DFT results

trigonal SrAlSiH (P3m1) / DFT-r2SCAN / shear modulus (Hill average): 44.62 GPa / Young's modulus (Hill average): 105.8 GPa / elastic constant C11: 151.1 GPa / elastic constant C12: 39.63 GPa / elastic constant C13: 22.44 GPa
rhombohedral ordered InSe$_{0.5}$S$_{0.5}$ (R3m) / PBE+D3(BJ) / elastic constant C13: 14.13 GPa / elastic constant C33: 34.89 GPa / elastic constant C44: 10.47 GPa
orthorhombic potassium trisulfide (Cmc2$_{1}$) / DFT-r2SCAN / mean electron mass: 0.60 electron masses
monoclinic CoPt$_{3}$Ge$_{2}$Si$_{2}$ (Pm) / MACE-MPA-0 (machine-learned potential) / bulk modulus: 171 GPa
Cs2TlBiBr6 (Fm-3m), +1.5% biaxial strain in the (001) plane / PET-OMat-S (machine-learned potential) / volume: 45.5 Å³ per atom
trigonal ordered Si$_{0.5}$Ge$_{0.5}$ (P3m1) / DFT-PBEsol / lowest optical phonon at the zone centre (negative if imaginary): 69.29 cm⁻¹
tetragonal ordered In$_{0.5}$Ga$_{0.5}$P (P$\bar{4}$m2), at the lattice parameters of InGaAs$_{2}$ / DFT-HSE06 / theoretical smallest direct gap: 1.110 eV [observed: unstrained In0.5Ga0.5P (alloy, F-43m): band gap = 1.9 eV (298 K, direct, random alloy (disordered Ga/In))]
defect chalcopyrite HgAl2Se4 (I-4), +3% biaxial strain in the (110) plane, other dimensions held / DFT-PBEsol (remark: doubtful) / mean electronic relative permittivity: 7.281 / long-wavelength refractive index (mean over directions): 2.698
orthorhombic BiCrS$_{2}$Br$_{2}$ (Pmm2) / rev-vdW-DF2 / lattice constant a: 3.752 Å / lattice constant b: 5.173 Å / lattice constant c: 8.258 Å / density: 5.024 g/cm³ / mean distance to the nearest neighbour: 2.595 Å / shortest distance from Br to its first shell of neighbours: 2.538 Å
orthorhombic ordered Hg$_{0.25}$Zn$_{0.75}$Se$_{0.5}$Te$_{0.5}$ (Pmm2), +1% uniaxial deformation along [100] / PBE0@PBE / theoretical band gap: 1.95 eV
orthorhombic ordered W$_{0.25}$Mo$_{0.75}$Te$_{2}$ (Imm2), -3.6% isotropic strain within the (001) plane / rev-vdW-DF2 / mean in-plane stress, positive in tension: -4.390 GPa
tetragonal CaZrO$_{2}$I$_{2}$ (P4mm), P = 0.5 GPa / DFT (LDA) (remark: doubtful) / hole mass (harmonic mean over directions): 0.659 m_e